Formula; Space group; Theory; Result
RhIr2Sn4; C2/m; DFT (r2SCAN); "Ir–Sn nearest-neighbor distance 2.59 Å; Rh–Sn nearest-neighbor distance 2.64 Å"
YRh12B6; R-3m; DFT (r2SCAN); "Rh–B nearest-neighbor distance 2.19 Å; Y–Rh nearest-neighbor distance 3.26 Å"